LDA on r2SCAN+rVV10 geometries gives a freestanding Hf0.5Zr0.5O2 membrane with (001) faces and 6 cation layers, derived from the polar oIII polymorph (Pca2_1) (each surface takes up 1 NH3 per 26 Å² cell, polar direction c, Hf and Zr ordered in alternate layers, face polarities refer to the film as cut) (remark: not checked against measurements; the film left that phase as it relaxed, and what it became depends on the search; rough, as the bare film leaves this phase) an adsorption energy per NH3 relative to the bare film (negative if favorable) of -1.677 eV.